With optB86b-vdW, we obtain for A15 AuV3 a DOS within ~0.2 eV of EF of 1.794 states/eV per atom.
Calculations on ordered Zr0.5Ti0.5N (space group C2) (-3% biaxial strain in the (010) plane) with r2SCAN yield a lattice parameter along the a axis of 10.52 Å, a lattice constant b of 6.413 Å, a lattice constant c of 5.248 Å, a density ρ of 6.646 g cm⁻³, a mean nearest-neighbor separation of 2.119 Å and a shortest center-to-vertex distance in the Ti coordination polyhedron of 2.080 Å.
Calculations on S10V4Zr (space group P-3m1) (-3% biaxial strain in the (0001) plane) with rev-vdW-DF2 yield a DOS within ~0.4 eV of EF of 0.586 states/eV per atom, a maximum spin magnetic moment on a single atom of 0.020 μB, an E(ε) − E(0) of 15.06 meV per atom and a mean biaxial stress (tension positive) of -4.450 GPa.
Calculations on monoclinic CBr4 (space group C2/c) (at 6 GPa) with r2SCAN+D3(BJ) yield a lowest Γ-point phonon frequency excluding acoustic modes (imaginary reported as negative) of 26.83 cm-1.
With r2SCAN, we obtain for LaP4ScY2 (space group Imma) a lattice parameter along the a axis of 8.079 Å, a lattice constant b of 11.41 Å, a lattice constant c of 8.083 Å, a density ρ of 4.327 g cm⁻³, a mean nearest-neighbor separation of 2.828 Å and a shortest center-to-vertex distance in the Sc coordination polyhedron of 2.854 Å.
With AM05, we obtain for Br5IMoTl2 (space group I4mm) a DOS within ~0.2 eV of EF of 0.597 states/eV per atom, a spin polarization near the Fermi level of 100 % and a maximum spin magnetic moment on a single atom of 1.700 μB.
With SevenNet-0 (machine-learned potential), we obtain for ZrFe2B4 (space group Immm) a cell volume per atom of 9.2 Å³ per atom.
With PBEsol, we obtain for Ba2In5Al3 (space group P-4m2) (remark: doubtful) a DOS within ~0.2 eV of EF of 0.280 states/eV per atom.
Calculations on Co2Ir5RhZr8 (space group Cm) with HSE06 yield a DOS within ~0.4 eV of EF of 0.454 states/eV per atom.
Calculations on Se6Sn2V (space group C2/m) (+3% uniaxial strain along [010], other dimensions held) with HSE06+D3(BJ) yield a calculated energy gap of 0.00 eV.
With r2SCAN+rVV10, we obtain for 6R-TaSe2 (space group R3m) (+1% biaxial strain in the (0001) plane) a DOS within ~0.2 eV of EF of 0.613 states/eV per atom, an E(ε) − E(0) of 2.738 meV per atom and a mean biaxial stress (tension positive) of 1.933 GPa.
Calculations on Nb12WO33 (space group C2) (-1% biaxial strain in the (100) plane) with HSE06 yield a calculated Eg (direct) of 3.713 eV, an E(ε) − E(0) of 2.231 meV per atom and a mean biaxial stress (tension positive) of -2.569 GPa.
With AM05, we obtain for RuCo3GeSi3 (space group R3) (-3% biaxial strain in the (0001) plane) a calculated energy gap of 0.00 eV.
Calculations on Rh3PO7 (space group R3m) (on the lattice of Co3PO7) with r2SCAN yield a DOS within ~0.4 eV of EF of 0.383 states/eV per atom.
Calculations on NSiY3 (space group Pm-3m) (on the lattice of Y3GeN) with N12 yield a DOS within ~0.2 eV of EF of 0.553 states/eV per atom.
Calculations on H3Se2 (space group P1) (at 2 GPa) with LDA yield a calculated Eg (direct) of 1.746 eV.
Calculations on 2H delafossite AgAlO2 (+6.75% shear strain between [0001] and [11-20]) with r2SCAN yield an electron effective mass m* of 0.51 m_e.
With PBEsol, we obtain for CTi2 (space group P-3m1) a C13 of 48.93 GPa, a C33 of 261.5 GPa, a C44 of 25.40 GPa and a ν (Hill average) of 0.301.
Calculations on FeO6Sc3 (space group Cmc2_1) (spins alternating (001) planes) with r2SCAN yield a density ρ of 4.277 g cm⁻³ and a mean nearest-neighbor separation of 1.976 Å.
Calculations on CdCu2SnTe4 (space group I-42m) (+3% uniaxial strain along [100]) with MACE-MPA-0 (machine-learned potential) yield an E(ε) − E(0) of 2.345 meV per atom and a uniaxial stress (+ tensile, − compressive) of 0.832 GPa.
With r2SCAN, we obtain for CNVZr (space group P4mm) (on the lattice of TiZrCN) a DOS within ~0.2 eV of EF of 0.532 states/eV per atom.
With PET-OMat-S (machine-learned potential), we obtain for NbRu5Si4 (space group P4/mmm) a lowest Γ-point phonon frequency excluding acoustic modes (imaginary reported as negative) of 40.66 cm-1.
Calculations on CrIn2S2Se2 (space group Imma) (spins ferromagnetic) with r2SCAN yield a cell volume per atom of 23.6 Å³ per atom.
With r2SCAN, we obtain for LaYFe2CSi2 (space group Cm) (-2.4% uniaxial strain along [010]) a longest C bond length in the first coordination shell of 1.784 Å and a mean ε_trans of 0.960 %.